{"formula": "O6RuSr4", "sg": "R-3c, #167", "xc": "r2SCAN", "maximum local moment m_max [Bohr magnetons]": 1.17, "magnetisation μ0M [T]": 0.00, "energetic preference for ferromagnetism over the lowest-lying alternative ordering [meV per magnetic atom]": -7}
{"formula": "Mn5Ge3B", "sg": "P63/mcm", "xc": "r2SCAN", "maximum local moment m_max [Bohr magnetons]": 2.81, "magnetisation μ0M [T]": 1.38, "absolute value of the spin polarization at EF [%]": 23, "energetic preference for ferromagnetism over the lowest-lying alternative ordering [meV per magnetic atom]": 27}
{"formula": "V2S", "sg": "P4/nmm", "xc": "r2SCAN", "remark": "the magnetic order is undecided", "maximum local moment m_max [Bohr magnetons]": 0.71, "magnetisation μ0M [T]": 0.00, "absolute value of the spin polarization at EF [%]": 0.00}
{"formula": "CdMn3Te4", "sg": "P-43m", "xc": "r2SCAN+rVV10", "maximum local moment m_max [Bohr magnetons]": 4.38, "magnetisation μ0M [T]": 0.00, "energetic preference for ferromagnetism over the lowest-lying alternative ordering [meV per magnetic atom]": -78}
{"formula": "CuO32Ti15", "sg": "C2/m, #12", "xc": "r2SCANh", "remark": "the magnetic order is undecided", "maximum local moment m_max [Bohr magnetons]": 1.11, "magnetisation μ0M [T]": 0.06}
{"formula": "F8MnTi", "sg": "C2/m, #12", "xc": "r2SCAN+rVV10", "maximum local moment m_max [Bohr magnetons]": 2.30, "magnetisation μ0M [T]": 0.00, "energetic preference for ferromagnetism over the lowest-lying alternative ordering [meV per magnetic atom]": -2}
{"formula": "Ga3Ir4Ni", "sg": "I4/mmm, #139", "xc": "r2SCAN", "remark": "the magnetic order is undecided", "maximum local moment m_max [Bohr magnetons]": 1.09, "magnetisation μ0M [T]": 0.18, "absolute value of the spin polarization at EF [%]": 25}
{"formula": "Ti4Bi3O2", "sg": "P4/mmm", "xc": "r2SCAN", "maximum local moment m_max [Bohr magnetons]": 0.29, "magnetisation μ0M [T]": 0.00, "absolute value of the spin polarization at EF [%]": 0.00, "energetic preference for ferromagnetism over the lowest-lying alternative ordering [meV per magnetic atom]": -4}
{"formula": "Ga7Sn8Ti20", "sg": "Cmcm, #63", "xc": "r2SCAN", "remark": "the magnetic order is undecided", "maximum local moment m_max [Bohr magnetons]": 0.60, "magnetisation μ0M [T]": 0.00, "absolute value of the spin polarization at EF [%]": 0.00, "energetic preference for ferromagnetism over the lowest-lying alternative ordering [meV per magnetic atom]": -8}
{"formula": "S3SnTa", "sg": "P-1, #2", "xc": "r2SCAN+rVV10", "maximum local moment m_max [Bohr magnetons]": 0.27, "magnetisation μ0M [T]": 0.00, "absolute value of the spin polarization at EF [%]": 0.00, "energetic preference for ferromagnetism over the lowest-lying alternative ordering [meV per magnetic atom]": -10}
{"formula": "KSb2SnTi3", "sg": "P-3m1, #164", "xc": "r2SCAN+rVV10", "remark": "the magnetic order is undecided", "maximum local moment m_max [Bohr magnetons]": 0.78, "magnetisation μ0M [T]": 0.19, "absolute value of the spin polarization at EF [%]": 22, "energetic preference for ferromagnetism over the lowest-lying alternative ordering [meV per magnetic atom]": 0.0}
{"formula": "F6NiPb2", "sg": "P-3, #147", "xc": "r2SCAN+U+rVV10", "remark": "the magnetic order is undecided", "maximum local moment m_max [Bohr magnetons]": 1.75, "magnetisation μ0M [T]": 0.20, "energetic preference for ferromagnetism over the lowest-lying alternative ordering [meV per magnetic atom]": 0.0}
{"formula": "Li2O6SnV2", "sg": "Pnma, #62", "xc": "r2SCAN+U", "maximum local moment m_max [Bohr magnetons]": 1.52, "magnetisation μ0M [T]": 0.00, "energetic preference for ferromagnetism over the lowest-lying alternative ordering [meV per magnetic atom]": -34}
{"formula": "Cs8Fe8Ge15O48Sn", "sg": "P1, #1", "xc": "r2SCAN+U", "maximum local moment m_max [Bohr magnetons]": 3.82, "magnetisation μ0M [T]": 0.00, "energetic preference for ferromagnetism over the lowest-lying alternative ordering [meV per magnetic atom]": -5}
{"formula": "Ni8O24TaTi7", "sg": "R3, #146", "xc": "r2SCAN", "remark": "the magnetic order is undecided", "maximum local moment m_max [Bohr magnetons]": 1.60, "magnetisation μ0M [T]": 0.43, "absolute value of the spin polarization at EF [%]": 100, "energetic preference for ferromagnetism over the lowest-lying alternative ordering [meV per magnetic atom]": 0.0}
{"formula": "GeSiZr6", "sg": "Amm2, #38", "xc": "r2SCAN", "remark": "the magnetic order is undecided", "maximum local moment m_max [Bohr magnetons]": 0.10, "magnetisation μ0M [T]": 0.05, "absolute value of the spin polarization at EF [%]": 8}